First-principles data

## Rb4CdBr6 [R-3c], (11-20) surface, ending in 2 Rb over 2 Br, from the bulk band edges
HSE06 results
ionization energy: 6.3 eV

## kermesite (antimony oxysulfide), (1-10) facet, outermost layer S, subsurface half a plane of Sb, SbO and S, from the bulk band edges
r2SCAN+rVV10 results
ionization energy: 5.9 eV

## BaCuO<sub>4</sub> [P-1], (100) facet, outermost layer O, subsurface O and O, from the bulk band edges
HSE06 results
ionization energy: 6.1 eV

## O<sub>15</sub>Rh<sub>5</sub>Sr<sub>6</sub> [R32], (21-31) facet, outermost layer Sr, subsurface SrO, half a plane of O, O, Rh, O (out of SrO), O, RhO (out of RhO<sub>2</sub>) and SrO, from the bulk band edges
HSE06 results
ionization energy: 4.1 eV

## LuMoO<sub>4</sub> [C2/c], (11-1) facet, outermost layer half a plane of O, subsurface Mo, from the bulk band edges
HSE06 results
ionization energy: 7.1 eV

## Ba2CaTeO6 [Fm-3m], (110) surface, ending in 2 O over Ba2CaTeO2, from the bulk band edges
HSE06 results
ionization energy: 6.8 eV

## Cr<sub>3</sub>GaHfSe<sub>8</sub> [R3m], (01-12) facet, outermost layer 2 Se, subsurface CrSe<sub>2</sub>, from the bulk band edges
r²SCAN results
ionization energy: 5.7 eV

## BaBiClO<sub>2</sub> [Cmcm], (101) facet, outermost layer O, subsurface BaBiCl, from the bulk band edges
HSE06 results
ionization energy: 5.6 eV

## Bi2S3 [C2/m], (100) surface, ending in S over S and Bi, from the bulk band edges
HSE06 results
ionization energy: 6.1 eV

## ordered In<sub>0.5</sub>Ga<sub>0.5</sub>N [Pmc2<sub>1</sub>], (110) facet, outermost layer InGaN<sub>2</sub>, subsurface InGaN<sub>2</sub>, from the bulk band edges
r²SCAN results
ionization energy: 5.4 eV

## Ba2MgGe2O7 [P-421m], (101) surface, ending in O (out of GeO) over Ba, 2 O, Ge (out of GeO) and MgO, from the bulk band edges
HSE06 results
ionization energy: 6.9 eV

## BiMgO<sub>3</sub> [P2<sub>1</sub>/c], (010) facet, outermost layer O, subsurface 2 O, from the bulk band edges
r²SCAN results
ionization energy: 5.9 eV

## GaO<sub>6</sub>RhSr<sub>3</sub> [R-3c], (01-12) facet, outermost layer half a plane of SrGa, subsurface O, from the bulk band edges
r²SCAN results
ionization energy: 3.6 eV

## Au<sub>2</sub>LaO<sub>16</sub>S<sub>4</sub> [C2/m], (100) facet, outermost layer 2 O, subsurface 2 O, from the bulk band edges
HSE06 results
ionization energy: 8.5 eV

## CsO<sub>12</sub>Se<sub>2</sub>V<sub>3</sub> [P6<sub>3</sub>], (10-10) facet, outermost layer 2 O, subsurface O, from the bulk band edges
r²SCAN results
ionization energy: 7.4 eV

## CuGaSTe [Cc], (010) facet, outermost layer Ga, subsurface TeS, from the bulk band edges
HSE06 results
ionization energy: 5.5 eV

## GaLa<sub>3</sub>OS<sub>5</sub> [Pnma], (001) facet, outermost layer S, subsurface GaS, from the bulk band edges
HSE06 results
ionization energy: 6.7 eV

## SnTe2S6 [C2/m], (100) surface, ending in Te over 2 S, from the bulk band edges
r2SCAN+rVV10 results
ionization energy: 5.5 eV

## LaAlO<sub>3</sub> (LAO) [Imma], (001) facet, outermost layer half a plane of O, subsurface O, from the bulk band edges
HSE06 results
ionization energy: 7.5 eV

## CuLa<sub>5</sub>O<sub>7</sub>S<sub>5</sub>Ti<sub>2</sub> [Pnma], (101) facet, outermost layer S (out of LaS), subsurface La (out of LaS) and OS, from the bulk band edges
r²SCAN results
ionization energy: 5.0 eV

## cupromolybdite (Cu<sub>3</sub>Mo<sub>2</sub>O<sub>9</sub>), (001) facet, outermost layer O, subsurface O and Mo, from the bulk band edges
HSE06 results
ionization energy: 9.3 eV

## O<sub>6</sub>P<sub>2</sub>Pd [Pmna], (210) facet, outermost layer half a plane of O, subsurface PO, from the bulk band edges
HSE06 results
ionization energy: 9.2 eV

## ordered Mg<sub>0.5</sub>Zn<sub>0.5</sub>S [Pmc2<sub>1</sub>], (100) facet, outermost layer MgS, subsurface ZnS, from the bulk band edges
HSE06 results
ionization energy: 6.6 eV

## SiC (silicon carbide) [P6<sub>3</sub>mc], (10-12) facet, outermost layer C (out of Si<sub>2</sub>C), subsurface Si, C (out of SiC), Si, C (out of SiC<sub>2</sub>), C (out of SiC), half a plane of Si, Si, SiC, Si, 2 C, C (out of SiC), Si<sub>2</sub>C, Si, Si, C, 2 C, SiC, 2 Si, Si and C, from the bulk band edges
HSE06 results
ionization energy: 6.5 eV
observed: SiC (cubic, F-43m): ionisation energy = 7 eV (photoemission threshold)

## hexagonal lithium phosphide, (10-10) facet, outermost layer half a plane of Li, subsurface Li<sub>2</sub>P, from the bulk band edges
HSE06 results
ionization energy: 3.3 eV

## wurtz-kesterite CoLi<sub>2</sub>S<sub>4</sub>Sn, (011) facet, outermost layer Li<sub>0.5</sub>S (out of LiS), subsurface CoS, from the bulk band edges
HSE06 results
ionization energy: 6.7 eV

## Sn2IF3 [Cmcm], (100) surface, ending in Sn2IF3 over Sn2IF3, from the bulk band edges
r²SCAN results
ionization energy: 5.5 eV

## chalcopyrite BCuSe<sub>2</sub>, (110) facet, outermost layer Se, subsurface CuB, from the bulk band edges
HSE06 results
ionization energy: 5.4 eV

## RhSbTh [F-43m], (100) facet, outermost layer half a plane of Rh, subsurface ThSb, from the bulk band edges
HSE06 results
ionization energy: 4.1 eV

## ordered CdSiAs<sub>1.5</sub>P<sub>0.5</sub> [C2], (100) facet, outermost layer half a plane of As, subsurface CdSi, from the bulk band edges
HSE06 results
ionization energy: 5.6 eV

## Ca<sub>3</sub>O<sub>7</sub>Zr<sub>2</sub> [Cmcm], (311) facet, outermost layer half a plane of O, subsurface 2 Ca, half a plane of O and O, from the bulk band edges
r²SCAN results
ionization energy: 5.6 eV

## Cl<sub>4</sub>Cs<sub>3</sub>NpO<sub>2</sub> [C2/c], (001) facet, outermost layer half a plane of Cs, subsurface CsOCl, from the bulk band edges
HSE06 results
ionization energy: 5.2 eV